DFT results

O vacancy near the interface of orthorhombic Hf0.5Zr0.5O2(100) on amorphous SiO2, 0.7 Å into the orthorhombic Hf0.5Zr0.5O2 from interface 1 / DFT-r2SCAN (remark: one site in one model; a lower state of another sort isn't counted; the same calculation in HSE06 missed its lab check) / CTL (+2/+1) relative to the o-Hf0.5Zr0.5O2 VBM: 3.58 eV